DFT results

barium indium phosphide (BaInP) (space group P4/nmm, No. 129), (110) surface, film 9.6 angstroms in thickness; GAM (remark: doubtful: it includes the strain energy of another functional's geometry); surface energy: 0.26 J/m2